Calculated properties

## B1 magnesium monoxide, Ga(Mg)–Ga(Mg) pair, charge -1, spin 1/2, about C2h symmetry, nucleus: Mg with 6 O at 2.07 to 2.12 Å, 4.23 Å from the atom with the most spin, mean of 2 alike
r2SCAN on HSE06 geometries results
remark: this charge is never the stable one
magnesium-25 quadrupole coupling constant eQV_zz/h: -2.15 MHz
local spin population from Voronoi analysis: 0.004 electrons